First-principles data

- W [Pm-3n], P trapped at a vacancy, the lowest of the inequivalent W sites, vacancies in equilibrium, under 1 bar of P2, if no compound forms: r²SCAN+rVV10 on rescaled r²SCAN geometries (remark: not checked against measurements) log₁₀ solubility of P (P/host atomic ratio) at 100 °C -2.7, log₁₀ solubility of P (P/host atomic ratio) at 400 °C -3.2, log₁₀ solubility of P (P/host atomic ratio) at 800 °C -3.3
- tetragonal TiAl₃ [I4/mmm], phosphorus in an interstitial position (Pᵢ), at 1 bar P2, assuming no compound formation: RPBE on rescaled r²SCAN geometries (remark: not checked against measurements) log₁₀ solubility of P (P/host atomic ratio) at 100 °C -16.6, log₁₀ solubility of P (P/host atomic ratio) at 400 °C -11.4, log₁₀ solubility of P (P/host atomic ratio) at 800 °C -9.0